orthorhombic Pca2_1 HfO$_{2}$:Ce with Ce on 12.5% of cation sites and the dopants put into adjacent cation planes in turn, the planes normal to the polar phase's c axis, stress-free, Hf28Ce4O64 cell, single domain, axis 1 the long one and 3 along the polarization as counted from fluorite by r2SCAN (remark: not checked against measurements) -> piezoelectric tensor component d$_{33}$ -1.8 pm/V, piezoelectric tensor component d$_{31}$ -3.7 pm/V, piezoelectric tensor component d$_{32}$ -2.0 pm/V, piezoelectric tensor component d$_{15}$ -2.7 pm/V, piezoelectric tensor component d$_{24}$ 6.5 pm/V, piezoelectric strain coefficient d33,f of a laterally clamped film, along c -3.51 pm/V
wurtzite AlN co-doped with Mg (16.7% of cation sites) and Sn (16.7% of cation sites), stress-free, one quasi-random Al32Mg8Sn8N48 cell, single domain by r²SCAN+rVV10 (remark: this method missed its lab check) -> piezoelectric tensor component d$_{33}$ 6.9 pm/V, piezoelectric tensor component d$_{31}$ -2.9 pm/V, piezoelectric tensor component d$_{15}$ -3.9 pm/V, piezoelectric strain coefficient d33,f of a laterally clamped film, along c 5.02 pm/V